rVV10 run on Ac1 Br1 Mg1 Si1 (R-3m, rhombohedral) finished: bulk elastic modulus = 32 GPa
MACE-MPA-0 (machine-learned potential) run on InGeO3 (P-31m) finished: bulk elastic modulus = 99 GPa
r2SCAN meta-GGA run on Cd6 S2 Se3 Te1 (Cm, monoclinic) finished: bulk elastic modulus = 51 GPa
DFT (PBEsol) run on Ag1 Al1 Mo1 Nb1 (P4mm, tetragonal) finished: bulk elastic modulus = 151 GPa